Calculated properties

Calculations on the reaction O-Cu(dmap)* + H2O → O-Cu(OH)* + Hdmap (co-reactant's ligand exchange; following O-H* + Cu(dmap)2 → O-Cu(dmap)* + Hdmap; the grafted Cu is bonded to one O and one OH of the surface; dmap = 1-dimethylamino-2-propoxo) on α-cristobalite SiO2(101) with 4.9 Q3 silanols (single Si-OH) per nm² (slab model with a 1.63 nm² lateral cell) with transition-state theory on HSE06-D3(BJ)//r2SCAN+rVV10 with a ωB97M-V cluster correction (remark: r2SCAN+rVV10 missed its lab check on barriers; the products lie above the transition state; the reference surface relaxed to a lower form) yield a log₁₀ of the first-order rate constant for reaction from the adsorbed state, in s⁻¹, at 300 °C of 4.6 and a log₁₀ of the first-order rate constant for reaction from the adsorbed state, in s⁻¹, at 400 °C of 5.9.